Computed values

RhCo4Al5 (P4/mmm) / DFT (PBEsol) / B0: 197 GPa
MgPd4In3 (I4/mmm), Cd substituting for Mg, 1 in 4 / HSE12 / N(E) within ~0.4 eV of EF: 0.257 states/eV per atom
In2 S2 Se1 (R-3m, #166), freestanding sheet, 2 ML / DFT (PBEsol) (remark: doubtful: the cells may differ in a second way, such as a distortion that only some of them made, so their differences needn't come from the stated change) / VBM depth below vacuum: 6.29 eV
Ba2 N3 Nb1 (C2/c, #15), neutral vacant Nb site (Va_{Nb}), 24 atoms per supercell / hybrid DFT (HSE06) / calculated largest Eg near the Fermi energy: 1.092 eV / calculated E_gap (HOMO-LUMO): 0.670 eV / net spin magnetic moment per cell: 5 Bohr magnetons / max. atomic spin moment ms: 1.634 Bohr magnetons
Co2 Ni3 Si10 (I4/mmm, #139) / MS1 (remark: doubtful: it includes the strain energy of another functional's geometry) / E_f: -0.30 eV/atom
B2 Co1 O6 Sn1 (R-3, #148) / DFT (PBEsol) / max. atomic spin moment ms: 2.578 Bohr magnetons
Co3AgPd2Sb6 (R-3) / HSE12 / calculated band gap: 0.00 eV
Ni7Zn3 (C2/m), (010) surface, 5.4 Å film / HISS (remark: doubtful: the cells may be in different spin or electronic states, so their differences needn't come from the stated change) / magnetic moment per atom: 0.65 μB per atom
La2 Nb1 O5 (I4/m, #87), neutral F at an interstitial site (F_{i}), supercell size: 32 atoms, reference: pure elements / N12 (remark: doubtful: it includes the strain energy of another functional's geometry) / formation energy E_f: -1.69 eV
Ag2Bi2O2SSe (P4mm), P substituting for Se, 1 in 4 / BEEF-vdW (remark: doubtful: it includes the strain energy of another functional's geometry) / energy of substitution: 1.70 eV
In3 La3 Pt2 Rh1 (P31m, #157) / hybrid DFT (HSE06) / N(E) within ~0.4 eV of EF: 0.593 states/eV per atom
Au1 Pd2 Sc5 (I4/mcm, #140) / DFT (r2SCAN) / N(E) within ~0.4 eV of EF: 1.036 states/eV per atom
Ag1 In1 O1 S1 (P2/m, #10) / hybrid DFT (HSE06) (remark: doubtful: the cell's symmetry or starting geometry may have kept it from a lower structure) / calculated band gap: 0.85 eV
Au1 Bi1 Pd1 Pt1 (F-43m, #216) / hybrid DFT (HSE06) (remark: doubtful) / N(E) within ~0.4 eV of EF: 0.304 states/eV per atom
N1 O1 Zr6 (P-31c, #163), neutral vacant O site (Va_{O}), 32 atoms per supercell / DFT (r2SCAN) / average outward relaxation of the first-neighbor shell around the defect: 0.026 Å / largest displacement of a host atom: 0.055 Å
C1 Ni6 Zn2 (Fm-3m, #225) / DFT (PBEsol) / E_f: -0.22 eV/atom
Ag2 As1 Mn2 S6 (C2/m, #12) / hybrid DFT (HSE06) (remark: not the ground state) / magnetic moment per atom: 0.64 μB per atom
Ag4 Au1 Cu2 In2 (Cm, #8) / DFT (LDA) / N(E) within ~0.4 eV of EF: 0.275 states/eV per atom / formation energy referenced to the C2/m phases of AuAg6In2 and AuCu6In2: 39.10 meV/atom
Ti2 Zn1 Zr3 (P4/mmm, #123), (110) slab, slab thickness = 8.6 Å / hybrid DFT (HSE06) / vacuum work function: 3.97 eV
MoPd3 (R-3m), (10-10) surface, 7.9 Å film / DFT (PBEsol) / vacuum work function: 4.81 eV
Cd1 K2 Si1 Te4, (100) surface slab, ca. 13 Å thick, in the ordered crystal's own setting / rVV10 / electron affinity χ: 4.11 eV
Co3 Ni8 (C2/m, #12) / LDA (VWN) / magnetic moment per atom: 0.89 μB per atom
O6 Pd1 Pt2 Sr1 (Cmmm, #65), Cu dopant on a Pd site (Cu_{Pd}), 1/4 substitution / DFT (r2SCAN) / energy of substitution: -0.03 eV
Ni1 O4 Rb4 (C2/m, #12) / DFT (r2SCAN) / mean atomic volume: 19.9 Å³ per atom